According to LDA, Ag<sub>2</sub>CuMo<sub>2</sub> (I4mm, #107) ([001] axis strained uniaxially by +2.4%) has an electronic DOS in a window of about ±0.2 eV centered on the Fermi energy of 0.712 states/eV per atom.

According to LDA, CrTe<sub>2</sub> (chromium ditelluride) (P6<sub>3</sub>/mmc, #194) (remark: not the ground state; doubtful) has a lowest optical phonon frequency at Γ (imaginary shown as negative) of 17.25 cm-1.

According to PET-MAD-S 1.6 (machine-learned potential), Mo2P3 (P-6m2) (+2.25% biaxial strain in the (0001) plane) has a mean atomic volume of 16.0 Å3/atom.

At the SevenNet-l3i5 (machine-learned potential) level, rutile stannic oxide (P4<sub>2</sub>/mnm, #136) shows a relative total energy (Pnma phase taken as zero) of -137.3 meV per atom.